Computed values

In₂O₃ (space group Ia-3) with 6.25% of the In atoms replaced by Sb (1.9×10²¹ cm⁻³), ordered neutral dopants, site CN = 6 (O neighbors), undoped-host lattice (r2SCAN), w/o SOC | TASK on r2SCAN geometries (remark: not checked against measurements; one dopant per cell can't show mixed charge states) | number of free carriers each dopant contributes to the host bands: 0.00
rhombohedral InGaZnO₄ (R3m) with Y substituting for 25% of the In (3.1×10²¹ dopants per cm³), periodically doped crystal, Ga and Zn segregated by layer, neutral dopants, cell held at the pristine r2SCAN size and shape, no spin-orbit interaction | TASK on r2SCAN geometries (remark: not checked against measurements) | number of free carriers each dopant contributes to the host bands: 0.00
heavily boron-doped β-Ga₂O₃ (C2/m) with dopants occupying 4.17% of the gallium sites (1.6×10²¹ atoms/cm³), ordered array of neutral impurities, 4 nearest-neighbor O, pure host's r2SCAN lattice, local symmetry Cs, spin-orbit coupling neglected | DFT-r2SCAN (remark: not checked against measurements; another form is close in energy, and other methods may prefer it) | number of free carriers each dopant contributes to the host bands: 0.00
InAs (F-43m) with P on 6.25% of the As sites (1.1×10²¹ cm⁻³), periodic array of neutral dopants, at the undoped r2SCAN+rVV10 lattice, no spin-orbit coupling | TASK on r2SCAN geometries (remark: not checked against measurements) | number of free carriers each dopant contributes to the host bands: 0.00